Simulation summary

With Stillinger-Weber (force field), we obtain for cadmium mercury sulfide (CdHg<sub>4</sub>S<sub>5</sub>) [R3m] an atomic volume of 25.1 Å3/atom.
Calculations on LiSbO<sub>2</sub> [P4mm] with vdW-DF-cx (remark: doubtful: it relaxed to a cell whose proportions differ from the given one's by over 8%) yield a lowest zone-center optical phonon frequency (negative if imaginary) of 233.8 cm-1.
Calculations on TiSiO4 [C2] (at 12 GPa) with PBE yield a lattice parameter along the a axis of 4.347 Å, a length of lattice vector b of 8.890 Å, a length of lattice vector c of 7.863 Å, a density of 3.068 g/cc, an average nearest-neighbor distance of 1.660 Å and an average nearest-neighbor distance at the 4-coordinate Ti site of 1.799 Å.
Calculations on yttrium scandium nitride (YScN<sub>2</sub>) [P4/mmm] (+3.6% shear strain between [001] and [110]) with WC yield a strain energy of 7.415 meV atom⁻¹ and a tangential stress of 5.131 GPa.
With SevenNet-l3i5 (machine-learned potential), we obtain for magnesium lanthanum chromium oxide (MgLa<sub>2</sub>CrO<sub>6</sub>) [R-3] an atomic volume of 12.1 Å3/atom.
With WC, we obtain for L12 TiPt<sub>3</sub> a ⟨v<sub>F</sub>⟩ of 2.664 10⁵ m/s, a Voigt–Reuss–Hill shear modulus of 121.6 GPa, a VRH Young's modulus of 316.4 GPa, a C11 of 381.3 GPa, a C12 of 206.5 GPa and a C44 of 151.7 GPa.
With PET-MAD-S 1.6 (machine-learned potential), we obtain for B2NP [P3m1] a formation energy from the elements of -0.31 eV/atom.
With PBEsol, we obtain for HgCdSSe [Pmm2] a formation energy from the elements of -0.38 eV/atom.